Calculated properties

Ru2Si [C2/m, no. 12], Ru_{Si} (q = 0) center, 36-atom cell, Si-rich growth conditions by PBEsol → energy of formation 3.7 eV
ZrTi2N [Cmmm, no. 65], Nb_{Ti} center, substitution level 1/18 by r2SCAN → lattice parameter a 4.667 Å, b 8.506 Å, cell length c 3.060 Å, avg. dopant–NN distance (2 neighbors) 2.112 Å, volumetric strain based on volume per atom 0.282 %
MnAgAl2 [P4/mmm, no. 123], (110) surface plane, 5.9 Å thick layer by PBEsol → work function Φ 4.7 eV
Cr8Ru5 [R-3m, no. 166], (10-11) surface plane, 11.8 Å thick layer by PBEsol → computed VBM–CBM gap 0.0 eV
Mn2FePdCo2 [P4mm] by r²SCAN+rVV10 → total magnetic moment per atom 2.3 Bohr magnetons per atom
In2Al4As3Sb3 [P3m1, no. 156] by r²SCAN50 → computed widest DOS gap near the Fermi level EF 2.450 eV, computed gap between the highest occupied and lowest unoccupied levels 2.450 eV
Cu3Au-type NbIr3, In_{Ir} center, substitution level 1/24 by r2SCAN → energy of substitution 1.6 eV
YScInN3 [P4/nmm], neutral Y vacancy, 48-atom cell, from the pure elements by SevenNet-l3i5 (machine-learned potential) → energy of formation 7.0 eV
GaCl [C2/m], sheet, 2 layers by r²SCAN+D4 → ionization potential (IP) 4.9 eV
CsC [Pnma, no. 62], (010) surface plane, 7.4 Å thick layer by HSE06 (remark: doubtful: the cells may differ in a second way, such as a distortion that only some of them made, so their differences needn't come from the stated change) → computed Eg^dir 2.791 eV
Au2Cu2Sn [I4mm, no. 107], Cd_{Au} center (10-fold site), substitution level 1/10 by N12 → electronic density of states near the Fermi level (within about 0.4 eV) 0.290 states/eV per atom
H2InPO5 [P-1, no. 2] by HSE06 → computed widest DOS gap near the Fermi level EF 5.550 eV, computed gap between the highest occupied and lowest unoccupied levels 5.550 eV
MgHgSeTe [Pmm2, no. 25], V_{Hg} (q = 0) center, 32-atom cell, chemical potentials of the pure elements by PET-MAD-S 1.6 (machine-learned potential) → energy of formation 1.7 eV
MgAg2SnTe4 [I-42m, no. 121] by HSE06 → computed VBM–CBM gap 0.9 eV
LaZnGa3 [P2_1/m, no. 11], (001) surface plane, 17.1 Å thick layer by HISS → electronic density of states near the Fermi level (within about 0.2 eV) 0.285 states/eV per atom
Sc3Ni4Ge4 [Immm], neutral Ni-on-Ge antisite (9-fold site), 33-atom cell by HSE06 (remark: doubtful: the average over energy may be far from the value at the Fermi level itself, and can even change the other way) → electronic density of states near the Fermi level (within about 0.4 eV) 0.366 states/eV per atom